crystal & case & theory & remark & gallium-71 quadrupolar coupling C_Q [MHz] & η$_{Q}$ \\
\hline
a-InGaZnO$_{4}$ at a low density of 5.24 g/cm³ & Ga atom (bonded to 4 O at 1.84 to 1.92 Å), defect-free, melt-quenched sample 6 & DFT-r2SCAN & such values missed their lab check; a learned potential made the glass & 15.5 & 0.39 \\